Formula  Symmetry  Case  lab value  Method  Remark  Result
monoclinic H1 I2 K1 Sn1  #11  -  -  HSE  -  computed E_g^dir 3.024 eV
trigonal C4 Hf1 Mo1 Si2  #156  -2% equibiaxial strain in (0001)  -  r²SCAN  without LO-TO splitting  maximum zone-center phonon frequency (no LO-TO splitting) 901 cm⁻¹
tetragonal Ga1 Li1 Se2  #115  -  -  GGA-PBEsol  -  bulk modulus B 41 GPa
cubic Mn1 Se4 Zn3  #215  -  -  HSE  -  directionally averaged hole effective mass (harmonic mean) 0.432 m₀; largest atomic spin magnetic moment 4.394 μB
chalcopyrite LiInTe2  I-42d  -  -  r2SCAN+D3(BJ)  -  average volume per atom 33 Å³ per atom
monoclinic F1 I1 O2  #9  biaxially strained by +3% in the (010) plane, cell otherwise fixed  -  G0W0+BSE  -  lowest direct exciton binding energy 0.902 eV; excitation energy of the lowest-lying bright excitonic state 3.335 eV; real part of the complex refractive index at 589 nm with excitonic effects 2.169
tetragonal Cr1 Rh4  #87  -0.5% [100] uniaxial strain  -  r²SCAN  without LO-TO splitting  maximum zone-center phonon frequency (no LO-TO splitting) 223 cm⁻¹
orthorhombic Pt1 Ta1  #51  -  -  PET-OMAD-S (machine-learned potential)  without LO-TO splitting  maximum zone-center phonon frequency (no LO-TO splitting) 179 cm⁻¹
cubic Ag1 Cu4 La1  #216  -  -  GGA-PBEsol  -  bulk modulus B 113 GPa
rhombohedral Al3 Ga1 P2 Sb2  #160  sheared by +1.2% between the [11-20] and [1-100] axes  -  r2SCAN+rVV10  doubtful: the gap is so narrow that the bands may be crossed or inverted  computed E_g^dir 0.048 eV
GeO2  Ibam  at 6 GPa  -  DFT-LDA  doubtful: it relaxed to a cell whose proportions differ from the given one's by over 8%  lowest ω_opt(Γ) (< 0 if imaginary) 130.2 cm⁻¹
monoclinic Br3 Hg1 Li1  #12  +1% equibiaxial strain in (001)  -  sX-LDA  -  computed energy gap 2.7 eV
trigonal C1 N1 Ta2  #156  -3% equibiaxial strain in (0001)  -  optPBE-vdW  -  average volume per atom 13 Å³ per atom
trigonal F6 Hf1 Li2  #162  -  -  HSE  -  computed energy gap 9.9 eV
monoclinic Al2 Te3  #9  -  Al2 Te3 (phase not stated): formation enthalpy = -78 kcal/mol, or -0.676 eV/atom (298 K, combustion microbomb calorimetry)  vdW-DF-cx  doubtful: it includes the strain energy of another functional's geometry  enthalpy of formation -0.4 eV per atom
double perovskite Sr2AlNbO6  -  -  -  GGA-PBEsol  -  computed energy gap 3.1 eV